[r2SCAN] Li6Zn9N8 (lithium zinc nitride) (space group Imm2, No. 44): volume = 10.1 Å³ per atom
[r2SCAN] HfMo6S8 (space group R-3): bulk modulus = 116 GPa